DFT results

We ran r2SCAN+rVV10 on Ba2SiSe4 (P21/m) (at 300 K) and found that its lattice thermal conductivity is 0.85 W/(m K), its isotopically pure lattice thermal conductivity is 0.87 W/(m K), its lattice thermal conductivity in 100 nm grains is 0.70 W/(m K), its lattice thermal diffusivity is 0.65 mm²/s, its isochoric heat capacity is 1.30 MJ/(m³ K) and its heat capacity weighted anharmonic linewidth percent of frequency is 2.8.

When Pr4Si3S12 (R3c, no. 161) (for T = 300 K) is calculated with DFT-r2SCAN, the lattice thermal conductivity is 0.56 W/(m K), the isotopically pure lattice thermal conductivity is 0.57 W/(m K), the lattice thermal conductivity in 100 nm grains is 0.52 W/(m K), the lattice thermal diffusivity is 0.35 mm²/s, the isochoric heat capacity is 1.60 MJ/(m³ K) and the heat capacity weighted anharmonic linewidth percent of frequency is 3.2.

We ran r2SCAN+U on CoCrF6 (P-1) (at 600 K) and found that its lattice thermal conductivity (a) is 4.0 W/(m K), its lattice thermal conductivity (b) is 4.3 W/(m K) and its lattice thermal conductivity (c) is 5.7 W/(m K).

When the manganese scandium tin oxide MnSc2SnO6 (R3, no. 146) (for T = 300 K) is calculated with r2SCAN+U, the lattice thermal conductivity is 9.2 W/(m K), the isotopically pure lattice thermal conductivity is 9.3 W/(m K), the lattice thermal conductivity in 100 nm grains is 5.1 W/(m K), the lattice thermal diffusivity is 3.4 mm²/s, the isochoric heat capacity is 2.71 MJ/(m³ K) and the heat capacity weighted anharmonic linewidth percent of frequency is 1.7.

We ran DFT-r2SCAN on the copper beryllium gallium selenide CuBeGaSe3 (Cm, no. 8) (for T = 600 K) and found that its lattice thermal conductivity (a) is 4.5 W/(m K), its lattice thermal conductivity (b) is 5.3 W/(m K) and its lattice thermal conductivity (c) is 4.1 W/(m K).

We ran DFT-r2SCAN on RhSbO4 (P21/c, no. 14) (for T = 300 K) and found that its lattice thermal conductivity (a) is 21 W/(m K), its lattice thermal conductivity (b) is 18 W/(m K) and its lattice thermal conductivity (c) is 24 W/(m K).

When La2AgP2O (C2/m, no. 12) (for T = 600 K) is calculated with DFT-r2SCAN, the lattice thermal conductivity is 1.5 W/(m K), the isotopically pure lattice thermal conductivity is 1.5 W/(m K), the lattice thermal conductivity in 100 nm grains is 1.2 W/(m K), the lattice thermal diffusivity is 0.76 mm²/s, the isochoric heat capacity is 1.91 MJ/(m³ K) and the heat capacity weighted anharmonic linewidth percent of frequency is 5.0.

When Ba2MnTeSe2 (Pnma, no. 62) (for T = 300 K) is calculated with r2SCAN+rVV10, the lattice thermal conductivity (a) is 1.6 W/(m K), the lattice thermal conductivity (b) is 2.1 W/(m K) and the lattice thermal conductivity (c) is 1.4 W/(m K).

When Na4Ga3Ge3O12Cl sodalite (for T = 600 K) is calculated with DFT-r2SCAN, the lattice thermal conductivity is 2.0 W/(m K), the isotopically pure lattice thermal conductivity is 2.0 W/(m K), the lattice thermal conductivity in 100 nm grains is 1.6 W/(m K), the lattice thermal diffusivity is 0.88 mm²/s, the isochoric heat capacity is 2.31 MJ/(m³ K) and the heat capacity weighted anharmonic linewidth percent of frequency is 5.2.

When YWB4 (Pbam) (at 600 K) is calculated with DFT-r2SCAN, the lattice thermal conductivity is 16 W/(m K), the isotopically pure lattice thermal conductivity is 17 W/(m K), the lattice thermal conductivity in 100 nm grains is 8.4 W/(m K), the lattice thermal diffusivity is 4.6 mm²/s, the isochoric heat capacity is 3.45 MJ/(m³ K) and the heat capacity weighted anharmonic linewidth percent of frequency is 0.96.

When AlVW2O8 (P2/c) (at 600 K) is calculated with r2SCAN+U, the lattice thermal conductivity (a) is 6.0 W/(m K), the lattice thermal conductivity (b) is 4.7 W/(m K) and the lattice thermal conductivity (c) is 5.1 W/(m K).

We ran DFT-r2SCAN on NaHg2O2I (P6222, no. 180) (for T = 300 K) and found that its lattice thermal conductivity (a) is 3.1 W/(m K), its lattice thermal conductivity (b) is 3.1 W/(m K) and its lattice thermal conductivity (c) is 1.2 W/(m K).